## ZrIrPtNi (space group Pmmm)
r2SCAN+SOC results
remark: doubtful: the cells may be in different spin or electronic states, so their differences needn't come from the stated change
density of states within about 0.2 eV of the Fermi energy: 0.476 states/eV per atom

## Bi2SnTe (space group I-42d)
DFT-r2SCAN results
density of states within about 0.2 eV of the Fermi energy: 0.554 states/eV per atom

## hexagonal diamond elemental silicon, +2% equibiaxial strain in (11-20), other strain components zero
GW (G₀W₀@r2SCAN) results
calculated direct gap E_g,dir: 1.669 eV
experiment: unstrained Si (diamond, Fd-3m): smallest direct gap = 3.4 eV (approximate)

## TiNbAl2 (space group Pmn21)
DFT-HSE06 results
calculated VBM–CBM gap: 0.00 eV